amorphous InGaZnO4 quenched at 270 K/ps, In atom (neighbours O at 2.02, 2.04, 2.24, 2.26 and 2.37 Å; nearest metal Ga at 2.91 Å; 2.26 Å from the defect) at an O vacancy (charge +1; the missing O was bonded to 2 In and 2 Zn; nearest metals Zn at 1.9 Å, In at 2.2 Å, In at 2.3 Å, Zn at 2.5 Å and Zn at 3.2 Å) / HSE06 on r²SCAN geometries (remark: a learned potential made the glass; this form is never the stable one in HSE06) / net s spin on the atom (in its PAW sphere): 0.012 electrons / net p spin on the atom (in its PAW sphere): 0.010 electrons / net d spin on the atom (in its PAW sphere): 0.007 electrons